- GeHfO4 in Cmmm, orthorhombic: SevenNet-l3i5 (machine-learned potential) formation energy per atom -2.5 eV atom⁻¹
- RuPd in R-3m: LDA (remark: doubtful: it includes the strain energy of another functional's geometry) formation energy per atom 0.2 eV atom⁻¹
- Li3Se2TaTe2 in F-43m, cubic: MACE-MPA-0 (machine-learned potential) formation energy per atom -0.9 eV atom⁻¹
- GePd6Si5 in P4mm, tetragonal: GGA-PBEsol formation energy per atom -0.6 eV atom⁻¹
- In2SeTe in R3m, rhombohedral: LDA formation energy per atom -0.4 eV atom⁻¹
- Pt4SiGe3 in Pm: r²SCAN formation energy per atom -0.5 eV atom⁻¹
- Al6NbTi in C2/m, monoclinic: LDA formation energy per atom -0.4 eV atom⁻¹
- InNaY2Zn8 in Pmm2, orthorhombic: GGA-PBE formation energy per atom -0.2 eV atom⁻¹